Simulation summary

r²SCAN+rVV10 predicts that Sr2AlSbTe5 (Cmc21) (at 300 K) has a median speed (heat carriers along the worst direction) of 1.1 km/s and a median lifetime (heat carriers along the worst direction) of 12 ps. r²SCAN predicts that Ag2NiCr2Se6 (C2/m) has a mean phonon frequency of 148 cm-1, a Debye temperature of the mean phonon frequency of 283 K, a widest phonon gap of 37 cm-1, a zero point energy of 27.4 meV/atom and an isochoric specific heat at 298 K of 0.306 J/(g K). r²SCAN+U+rVV10 gives CsMnBr3 (P63/mmc) (at 300 K) a cubic forces at classical thermal displacements percent of harmonic of 26, a four phonon percent of heat carrying phonons scattering of 21 and a tunnelling percent of conductivity of 15. r²SCAN predicts that SrZnAsF (P4/nmm) has a highest mode slope of 6.3 cm-1/GPa, a highest mode Gruneisen parameter of 1.26, a least Gruneisen parameter of modes from 50 cm-1 of 0.8 and a bulk modulus of 59 GPa.